First-principles data

a-InGaZnO₄ (low density, 5.24 g/cc), Ga atom (bonded to 4 O; 1.98 Å from the defect) at an O vacancy holding one H (charge +1; as H on metal; the missing O was bonded to 1 In, 2 Ga and 1 Zn; nearest metals Ga at 2.0 Å, Ga at 2.0 Å, Zn at 2.1 Å, In at 2.4 Å and Zn at 3.7 Å) by LAK on r2SCAN geometries (remark: such values missed their lab check; a learned potential made the glass; the structure isn't a minimum in HSE06) -> ⁷¹Ga quadrupole coupling C_Q (eQV_zz/h) -14.4 MHz